Ag2BiGaS4 (Pmn2_1, #31) was studied in r²SCAN with spin–orbit coupling, where its magnitude of the valence-band spin splitting equals 0.00 meV, its linear spin-splitting coefficient for holes equals 0.05 eV Å and its SOC-induced conduction-band spin splitting equals 58 meV. Within DFT (r2SCAN), Sr2Rh3AgSn4 (P-4m2) is found to have a reflectance (λ = 450 nm) of 43 %, a reflectance (λ = 550 nm) of 58 %, a reflectance (λ = 633 nm) of 59 % and a reflectance (λ = 650 nm) of 60 %. Within DFT (r2SCAN), Ce2Fe2O3S2 (I4/mmm, #139) is found to have a Ce 5d partial density of states at the Fermi level per eV per Ce atom of 0.039, a Ce 4f partial density of states at the Fermi level per eV per Ce atom of 2.59, a Fe 3d partial density of states at the Fermi level per eV per Fe atom of 0.29, an O 2p partial density of states at the Fermi level per eV per O atom of 0.025 and a S 3p partial density of states at the Fermi level per eV per S atom of 0.032. YHfNi (P4/nmm) was studied in DFT (r2SCAN) (remark: metallic, and in good metals electrons carry most of the heat), where its bulk/shear modulus ratio equals 2.52, its longitudinal sound velocity v_L equals 4.07 km s⁻¹, its S-wave velocity V_S equals 2.07 km s⁻¹, its Debye velocity equals 2.32 km s⁻¹, its Debye temperature equals 249 K and its minimum lattice thermal conductivity equals 0.59 W/(m K). Within DFT (r2SCAN), GaPO3S (P1, #1) is found to have an atomic volume of 17 Å³ per atom. Within DFT (r2SCAN), Ti2V4C3P3 (C2/c, #15) is found to have an average interband ε₂ between 800 and 2500 nm of 42. Within r²SCAN+rVV10, Tl3Sc2VSe6 (C2/m, #12) is found to have a N(E_F) with SOC of 0.11 per eV per atom. Within r²SCAN+rVV10, ZnInBr3 (P1, #1) is found to have a calculated electronic band gap of 3.2 eV. Within hybrid DFT (HSE06), SrAg2MgF6 (P21/c) is found to have a calculated electronic band gap of 4.2 eV. CsFeGaF6 (C2, #5) was studied in r²SCAN+U, where its atomic volume equals 18 Å³ per atom. Within r²SCAN+U, CaMn(CO3)2 (R-3, #148) is found to have a m*_DOS (electrons) of 1.8 m_e, an effective DOS N_c (T = 300 K) of 6.1e+19 cm⁻³, a spacing of the two lowest conduction bands in the spin channel of the CBM of 0.24 eV, a hole effective mass m_h* of 15 m_e, a hole DOS mass m_dh of 16 m_e and a VB effective density of states at 300 K of 1.7e+21 cm⁻³. Within DFT (r2SCAN), Sc6In2BO (Fm-3m, #225) is found to have a real relative permittivity (n² − k²) at 633 nm of 12 and an imaginary part of the dielectric function at 633 nm of 17. Within DFT (r2SCAN), CaCuMnSe3 (P2_1/m, #11) is found to have a nearest-neighbour bond length d(Cu–Se) of 2.43 Å, a nearest-neighbour bond length d(Mn–Se) of 2.57 Å and a nearest-neighbour bond length d(Ca–Se) of 2.96 Å. Within hybrid DFT (HSE06), Rb2Hg3Sn2S8 (P2_1/c, #14) is found to have a calculated electronic band gap of 2.7 eV. In the lab, Rb2Hg3Sn2S8 (monoclinic) shows a band gap of 2.4 eV. K5AgO2Te (P4/mmm, #123) was studied in r²SCAN+rVV10, where its hole effective mass in the ab plane equals 2.6 m_e and its hole effective mass along the c axis equals 6.6 m_e. Sc4Ni3Zn (P4/mmm) was studied in DFT (r2SCAN), where its ρλ along the worst axis equals 9.36 ×10⁻¹⁶ Ω m². Within DFT (r2SCAN), YRhAl (Pnma, #62) is found to have an Y 4d partial density of states at the Fermi level per eV per Y atom of 0.52, a Rh 4d partial density of states at the Fermi level per eV per Rh atom of 0.28 and an Al 3p partial density of states at the Fermi level per eV per Al atom of 0.42. Nb3V3Sn2 (R32) was studied in DFT (r2SCAN), where its nearest-neighbour bond length d(Nb–V) equals 2.58 Å and its nearest-neighbour bond length d(V–Sn) equals 2.86 Å. TaCoNiPt (Pmmm, #47) was studied in DFT (r2SCAN), where its number of 5d electrons per platinum atom in filled states equals 8.9 and its platinum 5d band centre (filled states only, Fermi level at zero) equals -4.95 eV. VIr2Al8 (Immm, #71) was studied in DFT (r2SCAN), where its absorption cross section per unit volume of a small sphere in water from 400 to 700 nm equals 9.2 μm²/μm³ and its absorption cross section per unit volume of a small sphere in water from 700 to 1350 nm equals 3.6 μm²/μm³. BiTaF8 (P2_1/m, #11) was studied in r²SCAN+rVV10, where its average Bader volume per Bi atom equals 16.0 Å³, its average Bader volume per Ta atom equals 8.7 Å³ and its average Bader volume per F atom equals 15.0 Å³. Within r²SCAN+rVV10 shifted to the HSE06 gap, Cs3SrCd2Br9 (P-3m1, #164) is found to have an absorption threshold for vertical transitions at α = 1 μm⁻¹ of 3.70 eV, a calculated optical absorption onset relative to E_g of 0.32 eV, an absorption threshold for vertical transitions at α = 10 μm⁻¹ of 4.80 eV, an optical absorption coefficient for vertical transitions at a wavelength of 589 nm of 0.00 per μm and an ideal solar cell efficiency η (thickness L = 0.5 μm, direct absorption) of 0.7 %. Within r²SCAN+U, Na2BiMoF8 (P2/m, #10) is found to have a hole effective mass along the a axis of 7.4 m_e. BaAuGe (P2_13, #198) was studied in DFT (r2SCAN), where its average Bader volume per Ba atom equals 28.6 Å³, its average Bader volume per Au atom equals 30.9 Å³ and its average Bader volume per Ge atom equals 24.1 Å³.